hybrid DFT (HSE06) gives Sc8GaB18 (C2/c) (middle pair) a density of states within about 0.4 eV of the Fermi level of 0.204 states/eV per atom.
DFT (r2SCAN) gives orthorhombic V<sub>3</sub>MnIr<sub>4</sub> (Cmmm) (remark: doubtful) a density of states within about 0.4 eV of the Fermi level of 0.706 states/eV per atom, a spin polarisation near the Fermi level of -23.09 % and a largest spin moment on one atom of 3.337 μB.